* MgGaVS₃Se [#8]: r2SCAN net magnetization 0.3 μB per atom
* IrCo₃Ni [#160], (112̄0) facet, film 7.7 angstroms in thickness: BEEF-vdW net magnetization 1.2 μB per atom
* CoNi₂Zn [#166], (101̄0) facet, film 3.6 angstroms in thickness: HSE06 net magnetization 0.9 μB per atom
* Rb₂AgVSe₄ [#70], (100) facet, film 7.4 angstroms in thickness: HISS net magnetization 0.1 μB per atom
* Co5CuGa4 [P4/mmm], (110) surface, 4.0 Å film: r2SCAN net magnetization 0.8 μB per atom
* Fe7Co [I4/mmm], (100) surface, 4.0 Å film: HSE06 (remark: doubtful: the run may have ended in a false, metastable or unconverged electronic or spin state) net magnetization 2.9 μB per atom
* Zr₃Mn₃Ge₂Si, (10-10) film, thickness: approx. 11 Å, indexing: ordered cell, substitution: Ga for outermost Ge: PBEsol net magnetization 0.7 μB per atom
* Fe₇GaAl₄ [#164], (101̄0) facet, film 3.5 angstroms in thickness: HSE06 net magnetization 1.6 μB per atom
* MgZn₃V₂O₈ [#166]: r2SCAN net magnetization 0.1 μB per atom
* BaUTe4 [C2/m], (100) surface, 6.1 Å film: PBEsol (remark: doubtful) net magnetization 0.4 μB per atom
* TiCrAs [#189], (101̄0) facet, film 11.4 angstroms in thickness: r2SCAN (remark: doubtful) net magnetization 0.5 μB per atom
* Rh6NiAl5 [Cmmm]: HSE06 net magnetization 0.2 μB per atom
* Rb₂CrCl₄ (dirubidium chromium tetrachloride) [#139], (100) facet, film 9.9 angstroms in thickness: vdW-DF-cx net magnetization 0.6 μB per atom
* FeF₂ (iron difluoride) [#12], (100) facet, film 7.7 angstroms in thickness: HSE06 (remark: not the ground state) net magnetization 1.3 μB per atom
* Fe₂CoNi₃ [#65], (100) facet, film 3.5 angstroms in thickness: r2SCAN net magnetization 1.8 μB per atom
* PdNi₅ [#189], (101̄0) facet, film 15.1 angstroms in thickness: r2SCAN net magnetization 0.7 μB per atom
* Ir₂Co₃Ag [#156], (112̄0) facet, film 6.6 angstroms in thickness: r2SCAN net magnetization 1.2 μB per atom
* PrCu₂Ge₂ [#139], (100) facet, film 4.1 angstroms in thickness: PBEsol+SOC net magnetization 0.4 μB per atom
* Mo₂W₂ReS₉Te [#8]: r2SCAN net magnetization 0.1 μB per atom
* paramontroseite VO2 [Pnma], (100) surface, 13.9 Å film: PBEsol net magnetization 0.3 μB per atom
* MnSbTe [#156]: r2SCAN+rVV10 net magnetization 1.0 μB per atom
* Ru₃CoNi₂ [#8], (010) facet, film 5.2 angstroms in thickness: BEEF-vdW net magnetization 0.4 μB per atom
* NpSe₃ [#11]: rVV10+SOC net magnetization 0.7 μB per atom
* ScMnSi [#129]: HSE06 net magnetization 1.0 μB per atom
* stannite copper iron tin sulphide: r2SCAN (remark: not the ground state) net magnetization 0.5 μB per atom
* CrNi₅ [#123]: r2SCAN-L (remark: doubtful) net magnetization 0.4 μB per atom
* NiTi2O5 [Cmcm], (001) surface, 9.8 Å film: r2SCAN+rVV10 net magnetization 0.2 μB per atom
* Ni₅Cu₄ [#139], (001) facet, film 3.5 angstroms in thickness: PBEsol (remark: doubtful) net magnetization 0.3 μB per atom
* TbB12 [Fm-3m], (001) surface, 7.4 Å film: PBEsol+SOC net magnetization 0.4 μB per atom
* Hf₃VS₄Se₄ [#6], sheet, 2 layers thick: BEEF-vdW net magnetization 0.1 μB per atom
* Co₂Pt [#139]: PBEsol net magnetization 1.2 μB per atom
* VNbO₄ [#12], (110) facet, film 7.3 angstroms in thickness: N12 net magnetization 0.3 μB per atom